DFT results

hybrid DFT (HSE06) gives V_In in CuAu-type InGaAs2 (long-range-ordered alloy) (remark: v_In can rearrange into a lower defect; shallow levels aren't counted) a highest stable charge of 0 e and a lowest stable charge of -2 e.
hybrid DFT (HSE06) predicts that Be_Al-Sc_Al in AlN (remark: shallow levels aren't counted) has a highest stable charge of 1 e and a lowest stable charge of -1 e.
hybrid DFT (HSE06) gives Zr_Hf-O_i in m-HfO2 (remark: shallow levels aren't counted) a highest stable charge of 2 e and a lowest stable charge of -2 e.
hybrid DFT (HSE06) predicts that Al_Ga-Fe_Ga in GaN (remark: shallow levels aren't counted) has a highest stable charge of 0 e and a lowest stable charge of -1 e.
hybrid DFT (HSE06) predicts that Ga on Si's site next to Zn on Si's site in diamond cubic Si (space group Fd-3m) (remark: shallow levels aren't counted) has a highest stable charge of 0 e and a lowest stable charge of -1 e.
hybrid DFT (HSE06) gives Al_Si-Al_Si in Si2N2O (space group Cmc2_1, No. 36) (remark: shallow levels aren't counted) a highest stable charge of 1 e and a lowest stable charge of -2 e.
hybrid DFT (HSE06) gives Mo_W-V_W in 2H-WSe2 (remark: shallow levels aren't counted) a highest stable charge of 0 e and a lowest stable charge of -3 e.
hybrid DFT (HSE06) gives Zn_Ga-V_P in GaP (remark: shallow levels aren't counted) a highest stable charge of 2 e and a lowest stable charge of -2 e.
hybrid DFT (HSE06) gives C_O-Na_i in low quartz (SiO2) (remark: C_O–Na_i(+3) may not be converged; the host may rearrange around C_O–Na_i(+3); shallow levels aren't counted) a highest stable charge of 3 e.
hybrid DFT (HSE06) gives N_O-V_O in cubic In2O3 (remark: the host may rearrange around N_O–v_O(+6); N_O–v_O(+6) may not be converged; shallow levels aren't counted) a highest stable charge of 6 e.
hybrid DFT (HSE06) gives Ga_Zn-N_O in InGaZnO4 (space group P2/m, No. 10) (long-range-ordered alloy) (remark: Ga_Zn–N_O(+4) may not be converged; shallow levels aren't counted) a highest stable charge of 4 e.
hybrid DFT (HSE06) predicts that P_Te-P_Te in ZnTe (remark: shallow levels aren't counted) has a highest stable charge of 1 e and a lowest stable charge of -2 e.